First-principles data

Q: What does DFT-r2SCAN give for Ag₂Se₂S (space group #12)?
A: The volume is 23.5 Å³ per atom.